Calculated properties

formula  case  method  remark  result
clean (110) facet of RuAl  ordered monolayer of the phosphonic acid C6H6F9O3P (R-PO(OH)2 → RPO3H* + ½ H2, R = 1H,1H,2H,2H-perfluorohexyl), packing density 2.28 molecules/nm², 2 per supercell  optB88-vdW on rev-vdW-DF2 geometries  not checked against measurements; r2SCAN+rVV10's magnetism here may be an artefact  average reaction energy per adsorbate (uncoated surface and gas as reference, negative = favourable) -2.65 eV
bare rutile SnO2(110)  ordered monolayer of the sulfonic acid C18H38O3S (R-SO3H → RSO3* + H*, R = octadecyl, H* on a surface anion), packing density 2.33 molecules/nm², 1 per supercell  BEEF-vdW on rev-vdW-DF2 geometries  not checked against measurements; sensitive to the slab's thickness  average reaction energy per adsorbate (uncoated surface and gas as reference, negative = favourable) -3.79 eV
clean (110) facet of RuO2  ordered monolayer of the phosphonic acid C8H19O3P (R-PO(OH)2 → RPO3H* + H*, R = octyl, H* on a surface anion), packing density 3.4 molecules/nm², 2 per supercell  r2SCAN+rVV10 on rev-vdW-DF2 geometries  not checked against measurements; r2SCAN+rVV10's magnetism here may be an artefact; without spin, though the layer may be magnetic  average reaction energy per adsorbate (uncoated surface and gas as reference, negative = favourable) -3.88 eV
pristine Ir(111)  ordered monolayer of the alkyne C20H38 (R-C≡CH → RCC* + ½ H2, R = octadecyl), packing density 3.93 molecules/nm², 1 per supercell  rev-vdW-DF2  not checked against measurements; a thicker slab probably binds a little more strongly  average reaction energy per adsorbate (uncoated surface and gas as reference, negative = favourable) -3.21 eV; grafting energy per unit area from the vapour onto the ungrafted surface (negative = favourable) -12.6 eV/nm²
bare NiAl(110)  ordered monolayer of the phosphonic acid C6H7O3P (R-PO(OH)2 → RPO3* + H2, R = phenyl), 4.33 molecules per nm², 2 per cell  rev-vdW-DF2  not checked against measurements  average reaction energy per adsorbate (uncoated surface and gas as reference, negative = favourable) -2.53 eV; grafting energy per unit area from the vapour onto the ungrafted surface (negative = favourable) -11.0 eV/nm²; work function Φ of the uncoated substrate 4.92 eV
pristine Ag(111)  ordered monolayer of the phosphonic acid C11H25O4P (R-PO(OH)2 → RPO3H* + ½ H2, R = 11-hydroxyundecyl), packing density 3.47 molecules/nm², 1 per supercell  r2SCAN+rVV10 on rev-vdW-DF2 geometries  not checked against measurements  average reaction energy per adsorbate (uncoated surface and gas as reference, negative = favourable) -2.26 eV; work function Φ of the uncoated substrate 4.56 eV
pristine Pt(111)  ordered monolayer of the carboxylic acid C12H24O3 (R-COOH → RCOO* + ½ H2, R = 11-hydroxyundecyl), packing density 5 molecules/nm², 1 per supercell  BEEF-vdW on rev-vdW-DF2 geometries  not checked against measurements  average reaction energy per adsorbate (uncoated surface and gas as reference, negative = favourable) -0.57 eV; work function Φ of the uncoated substrate 5.92 eV
pristine Ni(111)  ordered monolayer of the alkyne C20H38 (R-C≡CH → RCC* + ½ H2, R = octadecyl), packing density 4.81 molecules/nm², 1 per supercell  r2SCAN+rVV10 on rev-vdW-DF2 geometries  not checked against measurements  average reaction energy per adsorbate (uncoated surface and gas as reference, negative = favourable) -3.41 eV; work function Φ of the uncoated substrate 5.01 eV
pristine Co(0001)  ordered monolayer of the carboxylic acid C8H8O2 (R-COOH → RCOO* + ½ H2, R = benzyl), packing density 3.17 molecules/nm², 1 per supercell  optB88-vdW on rev-vdW-DF2 geometries  not checked against measurements  average reaction energy per adsorbate (uncoated surface and gas as reference, negative = favourable) -1.69 eV
bare wurtzite ZnO(10-10)  ordered monolayer of the sulfonic acid C4H10O3S (R-SO3H → RSO3* + H*, R = butyl, H* on a surface anion), 2.39 molecules per nm², 2 per cell  BEEF-vdW on rev-vdW-DF2 geometries  not checked against measurements  average reaction energy per adsorbate (uncoated surface and gas as reference, negative = favourable) -2.78 eV
pristine Mo(110)  ordered monolayer of the phosphonic acid C7H9O3P (R-PO(OH)2 → RPO3H* + ½ H2, R = benzyl), packing density 4.09 molecules/nm², 2 per supercell  optB88-vdW on rev-vdW-DF2 geometries  not checked against measurements  average reaction energy per adsorbate (uncoated surface and gas as reference, negative = favourable) -3.46 eV
bare AlN(10-10)  ordered monolayer of the thiol C12H23F3S (R-SH → RS* + H*, R = 12,12,12-trifluorododecyl, H* on a surface anion), 4.32 molecules per nm², 2 per cell  r2SCAN+rVV10 on rev-vdW-DF2 geometries  not checked against measurements  average reaction energy per adsorbate (uncoated surface and gas as reference, negative = favourable) -4.12 eV
clean (100) facet of TiN  ordered monolayer of the alcohol C18H38O (R-OH → RO* + ½ H2, R = octadecyl), packing density 4.48 molecules/nm², 2 per supercell  rev-vdW-DF2  not checked against measurements  average reaction energy per adsorbate (uncoated surface and gas as reference, negative = favourable) -2.75 eV; grafting energy per unit area from the vapour onto the ungrafted surface (negative = favourable) -12.4 eV/nm²; work function Φ of the uncoated substrate 3.19 eV
pristine Rh(111)  ordered monolayer of the thiol C11H24OS (R-SH → RS* + ½ H2, R = 11-hydroxyundecyl), packing density 4.02 molecules/nm², 1 per supercell  optB88-vdW on rev-vdW-DF2 geometries  not checked against measurements  average reaction energy per adsorbate (uncoated surface and gas as reference, negative = favourable) -3.30 eV
bare GaN(10-10)  ordered monolayer of the amine C18H39N (R-NH2 → RNH2*, R = octadecyl), 4.06 molecules per nm², 2 per cell  r2SCAN+rVV10 on rev-vdW-DF2 geometries  not checked against measurements; protons moved, so the layer isn't quite the equation's product  average reaction energy per adsorbate (uncoated surface and gas as reference, negative = favourable) -3.51 eV
bare rutile TiO2(110)  ordered monolayer of the carboxylic acid C19H38O2 (R-COOH → RCOO* + H*, R = octadecyl, H* on a surface anion), packing density 2.61 molecules/nm², 1 per supercell  r2SCAN+rVV10 on rev-vdW-DF2 geometries  not checked against measurements; sensitive to the slab's thickness  average reaction energy per adsorbate (uncoated surface and gas as reference, negative = favourable) -3.32 eV
bare monoclinic ZrO2(001) substrate  ordered monolayer of the thiol C18H38S (R-SH → RS* + H*, R = octadecyl, H* on a surface anion), packing density 2.48 molecules/nm², 2 per supercell  r2SCAN+rVV10 on rev-vdW-DF2 geometries  not checked against measurements; the surface may rebuild to a lower form; includes a rearrangement of the surface  average reaction energy per adsorbate (uncoated surface and gas as reference, negative = favourable) -3.13 eV
bare TiC(100)  ordered monolayer of the phosphonic acid C4H11O3P (R-PO(OH)2 → RPO3H* + ½ H2, R = butyl), 3.06 molecules per nm², 2 per cell  BEEF-vdW on rev-vdW-DF2 geometries  not checked against measurements  average reaction energy per adsorbate (uncoated surface and gas as reference, negative = favourable) -1.59 eV; work function Φ of the uncoated substrate 4.65 eV
bare Al(111)  ordered monolayer of the carboxylic acid C12H22O2 (R-COOH → RCOO* + ½ H2, R = undec-10-enyl), 4.84 molecules per nm², 1 per cell  BEEF-vdW on rev-vdW-DF2 geometries  not checked against measurements; a thicker slab binds a little more weakly  average reaction energy per adsorbate (uncoated surface and gas as reference, negative = favourable) -2.27 eV
pristine W(110)  ordered monolayer of the thiol C18H38S (R-SH → RS* + ½ H2, R = octadecyl), packing density 3.54 molecules/nm², 1 per supercell  rev-vdW-DF2  not checked against measurements  average reaction energy per adsorbate (uncoated surface and gas as reference, negative = favourable) -3.86 eV; grafting energy per unit area from the vapour onto the ungrafted surface (negative = favourable) -13.7 eV/nm²; work function Φ of the uncoated substrate 5.07 eV
pristine Ta(110)  ordered monolayer of the alcohol C12H26O (R-OH → RO* + ½ H2, R = dodecyl), packing density 3.72 molecules/nm², 2 per supercell  r2SCAN+rVV10 on rev-vdW-DF2 geometries  not checked against measurements  average reaction energy per adsorbate (uncoated surface and gas as reference, negative = favourable) -3.39 eV; work function Φ of the uncoated substrate 5.02 eV
bare rutile GeO2(110)  ordered monolayer of the carboxylic acid C7H6O2 (R-COOH → RCOO* + H*, R = phenyl, H* on a surface anion), packing density 4.2 molecules/nm², 3 per supercell  optB88-vdW on rev-vdW-DF2 geometries  not checked against measurements; sensitive to the slab's thickness  average reaction energy per adsorbate (uncoated surface and gas as reference, negative = favourable) -2.26 eV
bare Cu(100)  ordered monolayer of the phosphonic acid C6H6F9O3P (R-PO(OH)2 → RPO3H* + ½ H2, R = 1H,1H,2H,2H-perfluorohexyl), 2.25 molecules per nm², 1 per cell  rev-vdW-DF2  not checked against measurements  average reaction energy per adsorbate (uncoated surface and gas as reference, negative = favourable) -1.82 eV; grafting energy per unit area from the vapour onto the ungrafted surface (negative = favourable) -4.1 eV/nm²; work function Φ of the uncoated substrate 4.81 eV
pristine Au(111)  ordered monolayer of C6H6O (R-OH → RO* + ½ H2, R = phenyl), packing density 4.58 molecules/nm², 2 per supercell  r2SCAN+rVV10 on rev-vdW-DF2 geometries  not checked against measurements; without the herringbone reconstruction  average reaction energy per adsorbate (uncoated surface and gas as reference, negative = favourable) 0.38 eV; work function Φ of the uncoated substrate 5.29 eV